DFT results

Crystal; Space group; System; Method; Remark; Result
the reaction Mo(CH2CHCH2)Cp(CO)2(g) + 5/2 N2H4(g) → Mo(s) + CH2CCH2(g) + 5 HCN(g) + 2 CO(g) + 11/2 H2(g); -; -; ωB97M(2) with measured sublimation enthalpies; the same calculation in ωB97M-V missed its lab check; reaction enthalpy ΔH at T = 298 K 6.05 eV
CuAu-ordered GaAlAs₂; -; point defect Cl_As, chemically ordered alloy; G₀W₀@r2SCAN + r2SCAN relaxation energies; "a charge may not be stable; not converged with the cell's size; not checked against measurements"; acceptor level (0/-) above E_v 2.00 eV
reaction Co(EtCp)* → Co(cyclo[C(CHCH3)CHCHCHCH])* + H* on Co(0001); -; -; optB88-vdW//rev-vdW-DF2; this method puts whole depositions too far uphill; Δ_rE for separately adsorbed species 0.35 eV
the gas-phase reaction SnCl3(dmae) → SnCl3 + dmae; -; dmae: 2-dimethylaminoethoxo; CCSD(T)//PBE0-D3(BJ); not checked against measurements; bond dissociation energy at 298 K (as an enthalpy) 384.3 kJ mol⁻¹
formation of [GeF₃(OH)(H₂O)₂] and H₂O from [GeF₂(OH)₂(H₂O)₂] and HF in aqueous solution; -; -; LC-ωPBE-D3(BJ)/SMD//B3LYP-D4 with no outer waters; not checked against measurements, and ωB97M-V/SMD's mean absolute error on binding constants is 8.1 log units; log10 equilibrium constant (25 °C) 6.5
gas-phase dissociation RuCpCl → RuCl + Cp; -; -; CCSD(T)//ωB97X-D3(BJ); "not checked against measurements; some of this molecule's thresholds have a large triples correction"; BDE at 0 K 4.84 eV
interstitial O in non-crystalline In-Ga oxide of metal ratio In:Ga = 2:1; -; site hosting a peroxide anion at net defect charge 0, cation–O distances 1.98 Å (Ga) and 2.26 Å (In) for one atom, 2.22 and 2.24 Å (both In) for the other; HISS; "a learned potential made the glass; not checked against measurements, and a related check on crystals missed; a single hole may be bound too weakly; one site in one model"; correlation energy U including structural relaxation -0.96 eV
anatase titanium dioxide; I4₁/amd; V_O-Al_Ti associate, charge +2, spin 1/2, about C1 symmetry, nucleus: O with 3 Ti at 1.93 to 2.00 Å, 2.71 Å from the atom with the most spin; PBEsol on HSE06 geometries; the defect's images may have set the spin's place; "isotropic hyperfine parameter a for ¹⁷O -6.45 MHz; ¹⁷O anisotropic HFCC A_aniso (A∥ = A_iso + 2A_aniso) -9.94 MHz; e²qQ/h for ¹⁷O -1.05 MHz; net unpaired spin inside the atomic Voronoi polyhedron 0.063 electrons"
Cu₂O(100) surface bearing 5.6 bridging OH groups per nm², representing the native oxide of copper; -; "tetrakis(dimethylamido)hafnium adsorbed on a full inhibitor layer of 3-hexyne (bound by hexyne + H* → C6H11*; 2.8 per nm²), less one molecule per cell,, slab cell with a surface area of 1.43 nm²"; transition-state theory on r2SCAN+rVV10; "not checked against measurements; with estimated vibrations"; "Arrhenius desorption activation energy of the intact molecule at 250 °C 0.73 eV; log10 of the prefactor of molecular desorption in s⁻¹ at 250 °C 19.1; log10[k_des,mol (s⁻¹)] at 150 °C 10.3; log10[k_des,mol (s⁻¹)] at 250 °C 12.0"
bare NiAl(110); -; "N atom (bonded to 2 C and Ti; one of 2 alike) of intact adsorbed Ti(NMe2)4, coverage 1.08 per nm²"; r2SCAN+rVV10; -; "bond distance R(N–C) 1.45 Å; bond distance R(N–Ti) 1.90 Å; perpendicular height above the outermost heavy atom of the adsorbate-free substrate 3.8 Å"
parallel bilayer of CdI2-type CaCl2 on InSe in AbbA BcA stacking; -; registry given bottom first, anions in caps, strained to a shared lattice constant a; r2SCAN+rVV10; not checked against measurements; "interlayer distance between facing atomic planes 3.105 Å; potential step (top vacuum minus bottom vacuum) 111.9 mV; interlayer C-mode frequency (rigid-layer approximation) 17.0 cm^-1; ω_LBM (rigid layers) 32.7 cm^-1; net number of electrons transferred per unit area from the lower layer to the upper layer -2.33 ×10¹² cm⁻²"
a-Al₂O₃/a-In₃GaZn₂O₈ stack; -; "Zn atom (bonded to 4 O at 1.90 to 2.11 Å; 7.1 Å into the amorphous In3GaZn2O8 from the interface) in a stack"; HSE06 ΔSCF; "atoms' shifts narrowly missed their lab check; one small model of the interface"; Zn 2p binding energy shift relative to the average inside the amorphous In₃GaZn₂O₈ 0.33 eV
4H-silicon carbide; P6₃mc; point defect Cuᵢ, 4H phase, in the +1 charge state; r²SCAN; such values missed their lab check; "initial-state C 1s BE shift vs. the perfect crystal (avg. of 4 atoms, 2.0 Å from defect center) 1.06 eV; initial-state C 1s BE shift vs. the perfect crystal (avg. of 5 atoms, 3.6 Å from defect center) 0.41 eV"
bilayer α-In₂Se₃ with AbBcA BaCcB stacking (tetrahedral sides facing away from each other); -; with +1% biaxial strain applied, stacking notation starts at the bottom, capitals mark anions; rev-vdW-DF2; not checked against measurements; "E_VBM − E_vac (top side) -5.251 eV; conduction band edge E_c relative to the vacuum level on the upper side -4.853 eV"
N occupying the oxygen site in amorphous 1:1:2 In-Ga-Zn oxide; -; O site originally coordinated by Zn (1.97 Å) and three In (2.12, 2.17, 2.30 Å), E_F at the CBM, referenced to ½N₂ and ½O₂; DD-PBE0; "a learned potential made the glass; not checked against measurements, and a related check on crystals missed; one site in one model"; "E_f (q = +1) 6.09 eV; E_f (q = -1) 3.27 eV"
methylated amorphous SiO2 (a model of SiOCH), with 2.8 Si-CH3 and 1.4 OH per nm²; -; "reaction [C3H8Si]H* + RuO4 → [C3H8Si]ORuO2(OH)* at a full inhibitor layer of (dimethylamino)trimethylsilane (bound by SiMe3(NMe2) + H* → SiC3H9* + C2H7N; 0.7 per nm²), 1.45 nm² cell, gas at 10 Pa"; transition-state theory on rev-vdW-DF2//r2SCAN+rVV10; "not checked against measurements; an unconfirmed saddle; one patch of a glass that a learned potential made; the product can fall back, so it assumes a further step that takes 1 s; the slab may have a lower form; with estimated vibrations"; "log₁₀ of the net reaction rate per surface site (s⁻¹) at 150 °C, side reactions ignored -9.1; log₁₀ of the net reaction rate per surface site (s⁻¹) at 250 °C, side reactions ignored -8.5; log₁₀ of the net reaction rate per surface site (s⁻¹) at 350 °C, side reactions ignored -9.2"